Calculated properties

bixbyite In2O3, Cu substituting for In, S6 In site, q = 0, 2 unpaired spins by GGA-PBEsol → Cu–O interatomic distance (6 closest O neighbours) 2.06 Å, longitudinal force constant ΦL(Cu–O) for the 6 O atoms nearest to Cu 1.9 eV/Å²